Computed values

1. amorphous HfO2 with 6.7 OH per nm², Hf(NO3)4 adsorbed on a full inhibitor layer of butanethiol (bound by BuSH + OH* → C4H9S* + H2O; 3.3 per nm²), less one molecule per cell,, 1.19 nm² cell: transition-state theory on rev-vdW-DF2//r2SCAN+rVV10 (remark: not checked against measurements; one patch of a glass that a learned potential made; with estimated vibrations) Arrhenius activation energy of molecular desorption at 250 °C 1.37 eV, log10 of the rate coefficient for molecular desorption in s⁻¹ at 150 °C 3.0, log10 of the rate coefficient for molecular desorption in s⁻¹ at 250 °C 6.2, log10 of the rate coefficient for molecular desorption in s⁻¹ at 350 °C 8.3